First-principles data

Formula & Space group & Method & Splitting of the top two valence bands [eV] \\
\hline
AsP3 & R3m & r2SCAN+rVV10 & 0.90 \\
K4 O8 P2 Pd1 & C2/m & r2SCAN & 0.08 \\
Cs1 K1 O3 Se1 & P$\bar{3}$m1 & r2SCAN & 0.00 \\
Ga2 Na2 Te3 & C2/m & r2SCAN+rVV10 & 0.44 \\